Compound & Symmetry & Case & expt. & Theory & Remark & WF [eV] \\
\hline
TaIr5 & Cmmm & (010) surface, 17.4 Å film & - & r2SCAN+rVV10 & - & 5.05 \\
Ti₄TaN₄(100) surface & I4/m, no. 87 & 13.3 Å slab & - & HISS & - & 2.80 \\
Ti₄AlSiC₂(112̄0) surface & P6̄m2, no. 187 & 7.6 Å slab & - & r2SCAN & - & 3.26 \\
TaW₂MoN₄(112̄0) surface & P6̄m2, no. 187 & 4.3 Å slab & - & r2SCAN+SOC & - & 4.12 \\
Zr₃TaSe₈ & - & P incorporated on the Se sublattice (site 4 of 4) in a sheet, x_P = 12.5% & - & WC & - & 5.59 \\
La₅IrGa₂(010) surface & Pbam, no. 55 & 18.1 Å slab & - & HSE12s & - & 2.70 \\
Ru₃PtNi₂(100) surface & Pmma, no. 51 & 7.4 Å slab & - & SOGGA & - & 5.12 \\
Ba₂CaRuO₆(110) surface & Fm3̄m, no. 225 & 8.8 Å slab & - & PBEsol & not the ground state & 4.13 \\
BaFeP(100) surface & P4/nmm, no. 129 & 11.4 Å slab & - & HSE06 & - & 2.71 \\
CoFe & - & (110)-oriented slab, about 8 Å thick, with platinum in place of the outermost iron & - & r2SCAN & - & 5.25 \\
Ta₈Zn & - & (110)-oriented slab, about 14 Å thick, with zirconium in place of the outermost tantalum & - & r2SCAN & - & 4.44 \\
Cu2Sb2S5 & - & Sn substituting for Sb in a sheet, 1 in 8 & - & r2SCAN+D3(BJ)-ATM & - & 6.01 \\
HfN & P63/mmc & (11-20) surface, 7.9 Å film & HfN (Fm-3m): work function 3.7 eV & r2SCAN & - & 3.67 \\
LaCo₂Zn₅ & - & (010)-oriented slab, thickness: approx. 7 Å, indexing: ordered cell, substitution: Ag for outermost Zn & - & PBEsol & - & 4.16 \\
Sc2ZrGa2 & - & (101) film, about 12 Å thick (on the ordered crystal's own axes), with Al for the outermost Ga & - & PBEsol & - & 3.53 \\
MoPt₄(110) surface & I4/mmm, no. 139 & 3.9 Å slab & - & r2SCAN+SOC & - & 5.30 \\